| formula | case | functional | remark | electric quadrupole coupling constant C_Q of the O-17 nucleus [MHz] | quadrupolar asymmetry parameter ηQ |
|---|---|---|---|---|---|
| amorphous indium gallium zinc oxide with an atomic ratio of In:Ga:Zn = 10:1:1 | O atom (bonded to 3 In; 3.95 Å from the defect) at interstitial H (charge -1; as a hydroxyl; nearest metals Ga at 2.7 Å, Zn at 2.7 Å, In at 2.8 Å, In at 3.0 Å and In at 3.2 Å) | r²SCAN | such values missed their lab check; a learned potential made the glass; it may ionize in a larger cell; metals trap two of the electrons, and in HSE06 such forms are almost never as stable as charge +1; includes a lasting rearrangement of the glass | 4.67 | 0.53 |